Computed values

Formula; Space group; Method; Remark; ΔH_mix relative to HfSiO4 (P2) and ZrSiO4 (P2) [meV per atom]
Hf2ZrSi3O12; P1, triclinic; DFT (PBE); doubtful: it includes the strain energy of another functional's geometry; -0.522